DFT results

HISS predicts that an O vacancy with added F near the interface of amorphous Al2O3 on β-Ga2O3(-201) (0.7 Å into the amorphous Al2O3 from interface 2) (remark: one site in one model; not checked against measurements) has a binding energy with respect to atomic F (positive = exothermic binding), q = +1 → +1 of 6.51 eV and a binding energy (positive if bound) relative to a free F atom (Fermi level at the CBM of β-Ga2O3) of 5.63 eV. rev-vdW-DF2 predicts that the reaction CH3CH2OH* → CH2CH2OH* + H* on Mo(110) precovered with 2.9 (CH3)3CN per nm² (1.75 nm² cell) has a C–H distance in the transition state, breaking bond of 1.49 angstrom, a magnitude of the imaginary frequency at the transition state in the rigid-slab approximation of 1106 cm-1, a net Bader charge of the adsorbate at the transition state of -0.40 e and a ΔZPE‡ (forward) of -0.15 eV. transition-state theory on HSE06-D3(BJ)//r²SCAN+rVV10 predicts that the etch step (*Si)3SiBr + H2O(g) → (*Si)3Si(OH) + HBr(g) (H2O replacing Br) on Br/Si(111) at a coverage of one Br on every top-layer Si atom (1.15 nm² cell) (remark: r2SCAN+rVV10 missed its lab check on barriers; a higher saddle may lie on the way) has a log10 of the forward rate per vacant site (s⁻¹) from the gas at a reactant partial pressure of 1 Torr and 25 °C of -24.5, a log10 of the forward rate per vacant site (s⁻¹) from the gas at a reactant partial pressure of 1 Torr and 250 °C of -13.4, a log10 of the forward rate per vacant site (s⁻¹) from the gas at a reactant partial pressure of 1 Torr and 600 °C of -7.4 and a log10(k/s⁻¹) for barrier crossing from the adsorbed state at 25 °C of -18.4. DFT-r2SCAN gives an In atom (bonded to 5 O; to 6 O without the defect; 2.32 Å from the defect) at an O vacancy holding two H (charge +2; as one H on metal and a hydroxyl; the missing O was bonded to 2 In and 1 Ga; nearest metals Ga at 1.8 Å, In at 2.0 Å, In at 2.3 Å, In at 3.2 Å and In at 3.5 Å) in amorphous In-Ga-Zn oxide (In:Ga:Zn = 10:1:1) (remark: not checked against measurements; a learned potential made the glass; without the cell's charged background, about 0.2 eV higher per unit of positive charge; with the core hole its sign may differ) an initial-state chemical shift of the In 1s binding energy from its mean in the defect-free film of 0.48 eV and an initial-state ΔBE(In 1s) vs. the same atom without the defect of 0.43 eV. rev-vdW-DF2 gives Al(CH3)3 adsorbed on Al-terminated RuAl(100) precovered with 1.9 dmbd per nm² (1.61 nm² cell, dmbd: 2,3-dimethylbutadiene) a shortest aluminum-aluminum bond from adsorbate to surface of 2.59 angstrom, a d(Al_ads–Ru_surf), shortest of 2.69 angstrom, a d(C_ads–Al_surf), shortest of 2.23 angstrom and a maximum Al–C bond distance in the adsorbate of 2.14 angstrom. r²SCAN on r²SCAN+rVV10 geometries predicts that an F atom (bonded to W; one of 2 alike) of intact adsorbed WF6 on clean m-HfO2(001) (coverage 0.95 per nm²) (remark: the surface is metastable, as it has a lower form; at best metastable, as a reacted form is lower; a bond of the surface opens) has a Bader effective charge of fluorine in the ground state of -0.54 e and an initial-state ΔBE(F 1s) range across like atoms (max − min) of 0.05 eV. DFT-HSE06 predicts that Ni on Zr's site in monoclinic ZrO2 in P21/c (charge -2, spin 1, about C1 symmetry, nucleus: O with 2 Zr at 2.01 to 2.09 Å and 1 Ni at 2.11 Å, 2.11 Å from the atom with the most spin) has a ¹⁷O HFC principal value Aii (lowest in magnitude) of -16.0 MHz, a principal component of A(¹⁷O) with the second-largest magnitude of -16.1 MHz, a ¹⁷O HFC principal value Aii (greatest in magnitude) of -26.6 MHz and an A_iso^core(¹⁷O) of 2.02 MHz. r²SCAN+rVV10 gives the band of the antisymmetric C-H stretch of CH3 bonded to N (the higher in wavenumber of 2 such; 5 modes per cell) at the reacting site after the step Hf-O-H* + Hf(NMe2)4 → Hf-O-Hf(NMe2)3* + HNMe2 (earlier: HfCl4 binds at O-H and loses Cl as HCl, then H2O replaces the grafted group's Cl with OH, releasing HCl (three times)) on alpha-cristobalite SiO2 (101) surface carrying 4.9 × 10¹⁴ single silanols/cm² (1.6 nm² cell) (remark: the product may have lower forms) a mean bond distance of the stretching bonds of 1.094 angstrom and an interatomic force constant along the bond axis, from the Cartesian Hessian of 29.4 eV/Å². ωB97M-V/C-PCM//B3LYP-D4 gives H3O⁺-mediated Ge–Si bond hydrolysis in Ge(SiH3)3–SiH3 (SiGe cluster model) in aqueous solution (3 further explicit waters, etchant at 1 mol/L, dissociative path) (remark: this method missed its lab check; the change with temperature is unreliable; ωB97M-V's barriers for Ge and SiGe are far above those from measured etch rates) a common logarithm of the transition-state theory (TST) rate per bond per second in 1 molar etchant at 80 °C of -19.3 and a common logarithm of the transition-state theory (TST) rate per bond per second in 1 molar etchant at 160 °C of -14.9. DFT (LDA) gives polar orthorhombic (Pca21) ZrO2 with Sn on 6.25% of the cation sites (clamped to the polar phase's (111) plane at -2% biaxial strain, in its own lowest orientation, one quasi-random Zr30Sn2O64 cell) (remark: not checked against measurements) a theoretical E_gap (counting any defect levels) of 3.71 eV. DFT-PBEsol predicts that polar orthorhombic (Pca21) Hf0.5Zr0.5O2 with Mg on 6.25% of the cation sites and compensating vacancies on 3.12% of the O sites (clamped to the polar phase's (111) plane at +2% biaxial strain, in its own lowest orientation, one quasi-random Hf15Zr15Mg2O62 cell) (remark: not checked against measurements) has a relative energy with respect to the ferroelectric Pca2_1 film of -0.3 meV per formula unit. r²SCAN+rVV10 gives a shorted capacitor of polar (Pca21) Hf0.5Zr0.5O2 (111) between Ru(0001) electrodes (6 cation planes thick, ordered alloy, hcp Ru strained to fit the film, abrupt single-domain model, polarization counted from cubic fluorite, with Zn in place of all the outermost cations and 1 O removed for each outermost cation at its top interface, polarized toward the top interface, at the interface that the polarization points toward) (remark: not checked against measurements; the film reconstructed here) a vertical distance between the outermost film cations and the electrode's surface plane of 2.23 angstrom, an out-of-plane buckling of the electrode's atomic layer adjacent to the film of 0.14 angstrom and a QTAIM charge per unit area on the closer half of the electrode of 0.77 e/nm². LC-ωPBE-D3(BJ)/SMD//B3LYP-D4 gives the attack of aqueous F⁻, accompanied by NH4⁺, on SiGe (modeled by the GeH(OH)2-SiH3 cluster) with rupture of the Ge–Si bond (3 further explicit waters, etchant at 1 mol/L, its parts already together, associative path) (remark: this method missed its lab check; the change with temperature is unreliable; ωB97M-V's barriers for Ge and SiGe are far above those from measured etch rates) a log10(k_Eyring/s⁻¹) per bond at 80 °C with 1 mol/L pre-associated etchant of -11.6. DD-r²SCAN gives Ru_i in 4H-SiC in P63mc, #186 (net spin 0 μB at charge 0 and 1 μB at charge -1) (remark: one charge is never the lowest (negative U)) a configuration-coordinate difference ΔQ between the q = 0 and q = -1 equilibrium geometries of 3.43 amu^½ Å and a largest single-atom relaxation between charge states 0 and -1 of 0.39 angstrom. r²SCAN+rVV10 gives the reaction 1/2 H2(g) → H(surface) on Ge(110), with one H on each top Ge atom, after adsorbing 8.8 H per nm² (1.36 nm² cell) (remark: this method missed its lab check on metals; a rebuilt layer, which a real surface needn't reach) a mean energy of reaction for building up this coverage from zero of 0.20 eV. r²SCAN+rVV10 gives a Rh monomer on Hf(0001) (remark: this method missed its lab check on barriers; the slab's magnetism may be an artefact) an adatom migration barrier for hopping in the most favourable direction of 0.304 eV. HSE06-D3(BJ)//r²SCAN+rVV10 gives the reaction AlCl3(N2H4)* + N2H4(g) → AlCl3(N2H4)2* at a top Al atom (originally bonded to 3 O) on clean (0001) facet of α-Al2O3 (1.37 nm² cell) (remark: not checked against measurements; a state may be metastable) a reaction energy of the ligand's uptake of -2.26 eV. transition-state theory with Eckart tunneling on r²SCAN-D4//ωB97X-D3(BJ) predicts that the gas-phase protolysis Pt(CH3)2(cod) + HBr → Pt(CH3)(cod)Br + CH4 (cod: 1,5-cyclooctadiene) (remark: the same calculation in ωB97M-V missed its lab check on rates) has a log10(k∞/cm³ molecule⁻¹ s⁻¹) at 100 °C of -15.8, a log10(k∞/cm³ molecule⁻¹ s⁻¹) at 200 °C of -15.4, a log10(k∞/cm³ molecule⁻¹ s⁻¹) at 300 °C of -15.1 and a log10(k∞/cm³ molecule⁻¹ s⁻¹) at 400 °C of -14.9. LC-ωPBE-D3(BJ)/SMD//B3LYP-D4 gives Si–O bond cleavage in water of the SiON model cluster Si(NH2)(OH)2–OSiH3 by HF2⁻ accompanied by NH4⁺ (3 further explicit waters, etchant at 1 mol/L, its parts already together, associative path) (remark: this method missed its lab check; probably overstates the barrier, as another protonated group would leave first; a lower path may exist) a Gibbs free energy barrier at 25 °C (largest rise from the reactants or any preceding minimum) of 62.5 kJ/mol and a log10(k_Eyring/s⁻¹) per bond at 25 °C with 1 mol/L pre-associated etchant of 1.8. r²SCAN molecular dynamics predicts that one impact of a neutral 25 eV H atom on clean (0001) surface of ruthenium (incident along the normal, on a line that passes 0.77 Å from Ru at the top and 1.30 Å from Ru 2.0 Å below the top, slab at 0 K, depths below the host's highest atom, negative above it) (remark: one trajectory, not a mean; leaves out the loss to the electrons, which may be larger) has a potential energy gained by the system at time 0.1 fs of -0.47 eV, a potential energy gained by the system at time 1 fs of -1.68 eV, a potential energy gained by the system at time 1.9 fs of -2.58 eV, a potential energy gained by the system at time 2.8 fs of 1.72 eV, a potential energy gained by the system at time 3.8 fs of 5.67 eV and a potential energy gained by the system at time 4.8 fs of -1.15 eV. rev-vdW-DF2 predicts that F* on Al/Rh-terminated RhAl(110) bearing 15.8 Al* per nm² (1.01 nm² cell) (remark: the surface itself rearranges) has a net QTAIM charge on the adsorbate of -0.89 e, an adsorption-induced work function shift Δφ of 0.65 eV and an ω_max of the adsorbate (harmonic) of 581 cm-1. ωB97X-D3(BJ) gives the gas-phase ligand-exchange reaction MoH2Cl2 + AlH3 → MoH3Cl + AlH2Cl a ΔSr(T = 298 K, P = 1 bar) of 5.6 J/(mol K) and a zero-point energy correction to the reaction enthalpy of 2.7 kJ/mol. BEEF-vdW on rescaled rev-vdW-DF2 geometries predicts that substitutional C at a top-layer Al site of the Al-terminated NiAl(100) surface (C relaxes off the site) (remark: the same calculation in rev-vdW-DF2 missed its lab check on pure metals; reference state: a host atom moved far off its site; reference state: metastable, as a structure with a displaced host atom lies lower) has a segregation energy relative to the equivalent site 5.7 Å below the surface (negative if this site is favored) of -2.83 eV. harmonic transition-state theory on rev-vdW-DF2 gives the dissociation step RhH(CO)4(ad) → RhH(CO)3(ad) + CO(ad) on Rh(111) precovered with 7.9 × 10¹⁴ CO/cm² (1.01 nm² cell) (remark: this method missed its lab check on clean surfaces' barriers; the saddle has no imaginary mode on a rigid slab; may be too fast, as any rise to the separated fragments isn't counted) a log10 γ (reaction probability per gas-phase collision with the surface, no blocking by the layer, 300 °C) of 0.0.